According to optB88-vdW//rev-vdW-DF2, the reaction CH2CC* → CHCC* + H* on Al/Ni-terminated NiAl(110) (remark: not checked against measurements) has a reaction energy relative to isolated adsorbed species, without coadsorbate interactions of 0.49 eV.

At the optB88-vdW//rev-vdW-DF2 level, the decomposition of surface-bound CHCH2OH to surface-bound CCH2OH and hydrogen adatom on Co(0001) (remark: not checked against measurements) shows a reaction energy relative to isolated adsorbed species, without coadsorbate interactions of -0.33 eV.

According to r2SCAN+rVV10, the reaction N-AlMe(OiPr)* + N → N-Al(OiPr)(CH2)* + NH (hydrogen abstraction by a radical; following N-H* + AlMe2(OiPr) → N-AlMe(OiPr)* + CH4; the grafted Al is bonded to one N and one NH2 of the surface) on (10-10) surface of AlN with one NH2 group on each outermost aluminum atom and one hydrogen atom on each outermost nitrogen atom (computational cell spanning 0.93 nm^2) (remark: not checked against measurements) has a ΔE_rxn (separated reactants → separated products) of 0.69 eV, a ΔE (separated reactants → adsorbed products, before desorption) of 0.48 eV and a gaseous product desorption energy of 0.21 eV.

According to r2SCAN+rVV10//rev-vdW-DF2, the reaction RuCp(CO)* → Ru(CO)* + (Cp)* on Ru(0001) (remark: this method puts whole depositions too far uphill) has a reaction energy relative to isolated adsorbed species, without coadsorbate interactions of 0.13 eV.

At the optB88-vdW//rev-vdW-DF2 level, *W(CH) → *W + *CH on W(110) (remark: this method puts whole depositions too far uphill) shows a reaction energy relative to isolated adsorbed species, without coadsorbate interactions of -0.38 eV.

According to r2SCAN+rVV10//rev-vdW-DF2, the reaction Ti(CH3CH(CH3)O)2(NH2)* → Ti(CH3CH(CH3)OH)(CH3CH(CH3)O)(NH)* on N/Ti-terminated TiN(100) (remark: this method puts whole depositions too far uphill) has a reaction energy relative to isolated adsorbed species, without coadsorbate interactions of 1.78 eV.

At the HSE06-D3(BJ)//r2SCAN+rVV10 level, the reaction O-H* + MoO2Cl2 → O-MoO2Cl* + HCl at a full inhibitor layer of trichloro(propyl)silane (bound by Si(nPr)Cl3 + H* → SiC3H7Cl2* + HCl; 2.7 per nm²), less one molecule per cell, on a-Al2O3 (7.2 OH/nm²) (1.11 nm² periodic slab model) (remark: not checked against measurements; one patch of a glass that a learned potential made; the slab has a lower form) shows a reaction energy to the adsorbed products, relative to the separated reactants of -1.10 eV and a ΔE_rxn (separated reactants → separated products) of -0.56 eV.

At the RPBE//rev-vdW-DF2 level, the surface step MoBr2* + H* ⟶ MoBr* + HBr* on Mo3Si(110) terminated by Si (remark: this method puts whole depositions too far uphill) shows a reaction energy relative to isolated adsorbed species, without coadsorbate interactions of 0.93 eV.

According to HSE06-D3(BJ)//r2SCAN+rVV10 with a ωB97M-V cluster correction, the etch step (*Si)(*SiF)2SiF + F(g) → (*SiF)2SiF2 + *Si• (F• breaking the Si-Si back bond) on Si(110) with one F bonded to every outermost Si atom (in-plane supercell area: 1.25 nm2) (remark: not checked against measurements) has a reaction energy from the separated reactants to the product of -3.45 eV.

According to RPBE//rev-vdW-DF2, the reaction SiCl2SiCl3* → SiCl3* + SiCl2* on Si-terminated C54-TiSi2(111) precovered with 8.8 Si per nm² (periodic surface cell of 1.36 square nanometres) (remark: not checked against measurements) has a reaction energy relative to isolated adsorbed species, without coadsorbate interactions of -0.14 eV.

According to optB88-vdW//rev-vdW-DF2, the reaction Ti(N(CH3)2)2Cl* → Ti(N(CH3)2)Cl* + N(CH3)2* on Al-terminated Al3Ti(110) (remark: this method puts whole depositions too far uphill; the program warned about an electronic state) has a reaction energy relative to isolated adsorbed species, without coadsorbate interactions of 0.12 eV.

At the rev-vdW-DF2 level, the decomposition of surface-bound CCHCH2CCCHCHC to surface-bound CCHCHCCCH2CC and hydrogen adatom on Ir(211) (remark: not checked against measurements) shows a reaction energy relative to isolated adsorbed species, without coadsorbate interactions of 0.15 eV.